Simulation summary

beta-SiC, Mn on C's site, charge +1, 2 unpaired electrons, Mn relaxed off the site, like an interstitial beside a vacancy, no free-carrier scattering, 1e20 defects/cm³ by PBEsol (partly with r2SCAN force constants) + T-matrix and Boltzmann transport (remark: the same calculation in r2SCAN missed its lab check on dopants that give free carriers; leaves out scattering by the defect's spin or reorientation; may not be converged in the phonon mesh; from a small supercell, whose images affect the defect strongly) → LTC at 300 K with the defect modelled solely by its mass difference ΔM 261 W/mK
C [Fd-3m], Mn on C's site, charge +1, 2 unpaired electrons, no free-carrier scattering, 1e20 defects/cm³ by PBEsol (partly with r2SCAN force constants) + T-matrix and Boltzmann transport (remark: the same calculation in r2SCAN missed its lab check on dopants that give free carriers; leaves out scattering by the defect's spin or reorientation; from a small supercell, whose images affect the defect strongly) → phonon thermal conductivity at 300 K with mean free paths limited to 20 nm by boundary scattering 63.6 W/mK, phonon thermal conductivity at 300 K with mean free paths limited to 100 nm by boundary scattering 169 W/mK, phonon thermal conductivity at 300 K with mean free paths limited to 1000 nm by boundary scattering 317 W/mK
InP, Mn substitutional on In (Mn_In), defect density 1e20 cm-3, -1 charge state, 5 unpaired spins, electron-phonon scattering not included by HSE06 (partly with r2SCAN force constants) + T-matrix and Boltzmann transport (remark: the same calculation in r2SCAN missed its lab check on dopants that give free carriers; leaves out scattering by the defect's spin or reorientation; the change in the bonds probably reaches beyond the atoms calculated) → LTC at 300 K with the defect modelled solely by its mass difference ΔM 45.9 W/mK
wurtzite AlN [P63mc], Fe on Al's site, charge +1, 4 unpaired electrons, no free-carrier scattering, averaged over directions by r2SCAN + T-matrix and Boltzmann transport (remark: this method missed its lab check on dopants that give free carriers; the defect's scattering is probably a little low; leaves out scattering by the defect's spin or reorientation; sensitive to a small gap between the defect's levels) → lattice contribution to the thermal conductivity at 300 K with 1 × 10¹⁷ defects per cm³ 344 W/mK, phonon heat conductivity for 1 × 10¹⁸ defects per cubic centimetre at 300 K 336 W/mK, kL (300 K, defect conc. 1e19 cm⁻³) 286 W/mK, lattice thermal conductivity (LTC) with 1 × 10^20 defects/cm^3 at T = 300 K 152 W/mK, 300 K lattice thermal conductivity at a defect density of 1E21 cm-3 51.7 W/mK